1. tetragonal Ga2ZnMgCa [I-4m2]: DFT (r2SCAN) average interband ε₂ between 800 and 2500 nm 17
2. Mg5Au6Zn [Immm]: DFT (r2SCAN) average interband ε₂ between 800 and 2500 nm 27
3. orthorhombic Al5Ni2Sr [Immm]: DFT (r2SCAN) average interband ε₂ between 800 and 2500 nm 33
4. Mg4RhPdSi2 [P-6m2]: DFT (r2SCAN) average interband ε₂ between 800 and 2500 nm 15
5. V3W [P4/mmm]: DFT (r2SCAN) average interband ε₂ between 800 and 2500 nm 32
6. orthorhombic Al5AuPtSr [Imm2]: DFT (r2SCAN) average interband ε₂ between 800 and 2500 nm 26
7. hexagonal Ti4AsN3 [P6_3/mmc]: DFT (r2SCAN) average interband ε₂ between 800 and 2500 nm 59
8. hexagonal GaCuMg14 [P-6m2]: DFT (r2SCAN) average interband ε₂ between 800 and 2500 nm 84
9. tetragonal AlYLa6 [P4/mmm]: DFT (r2SCAN) average interband ε₂ between 800 and 2500 nm 62
10. hexagonal Ti6BTe2 [P-62m]: DFT (r2SCAN) average interband ε₂ between 800 and 2500 nm 40
11. hexagonal InCr4GeC2 [P-6m2]: DFT (r2SCAN) average interband ε₂ between 800 and 2500 nm 27
12. tetragonal AgFeSc2C [P4/mmm]: DFT (r2SCAN) average interband ε₂ between 800 and 2500 nm 23
13. tetragonal Pd2SrAs2 [P4/mmm]: DFT (r2SCAN) average interband ε₂ between 800 and 2500 nm 24
14. hexagonal AuZr6Te2 [P-62m]: DFT (r2SCAN) average interband ε₂ between 800 and 2500 nm 43
15. orthorhombic InRuLa [Pnma]: DFT (r2SCAN) average interband ε₂ between 800 and 2500 nm 43
16. Zr3Ru4Zn [P4/mmm]: DFT (r2SCAN) average interband ε₂ between 800 and 2500 nm 22
17. ZrRhAl [P-62m]: DFT (r2SCAN) average interband ε₂ between 800 and 2500 nm 29
18. orthorhombic Ga5Eu3 [Cmcm]: DFT (r2SCAN) average interband ε₂ between 800 and 2500 nm 30
19. monoclinic Cu9Ni3Y [C2/m]: DFT (r2SCAN) average interband ε₂ between 800 and 2500 nm 46
20. ZnSc4N2S [P-6m2]: DFT (r2SCAN) average interband ε₂ between 800 and 2500 nm 24
21. VMo2Cr3 [Cmmm]: DFT (r2SCAN) average interband ε₂ between 800 and 2500 nm 26
22. BaCuZnSn2 [I-4m2]: DFT (r2SCAN) average interband ε₂ between 800 and 2500 nm 16
23. orthorhombic RhIn2S4 [Imma]: DFT (r2SCAN) average interband ε₂ between 800 and 2500 nm 8.2
24. LaNi2Pt [R-3m]: DFT (r2SCAN) average interband ε₂ between 800 and 2500 nm 23